DFT results

| compound | functional | remark | result |
|---|---|---|---|
| orthorhombic germanium selenide (100)/tetragonal CuPN₂(100) heterostructure | r2SCAN+rVV10 with HSE06 band edges | - | VBO (GeSe relative to CuPN₂) 0.257 eV; CBO (GeSe relative to CuPN₂) -1.70 eV |
| Pm-3m KMgH3(110) on P63/mmc CaIn2P2(10-10) | r2SCAN+rVV10 with HSE06 band edges | - | VBO (KMgH₃ relative to CaIn₂P₂) -3.07 eV; CBO (KMgH₃ relative to CaIn₂P₂) -0.594 eV |
| cubic Sr₃BiN(100)/monoclinic zirconium trisulfide (001) heterostructure, fit 2 | r2SCAN+rVV10 with HSE06 band edges | - | VBO (Sr₃BiN relative to ZrS₃) 1.73 eV; CBO (Sr₃BiN relative to ZrS₃) 0.491 eV |
| trigonal tin diselenide (0001)/monoclinic neodymium niobate (221̄) heterostructure | r2SCAN+rVV10 with HSE06 band edges | 4f levels left out | VBO (SnSe₂ relative to NdNbO₄) 1.23 eV; CBO (SnSe₂ relative to NdNbO₄) -2.69 eV |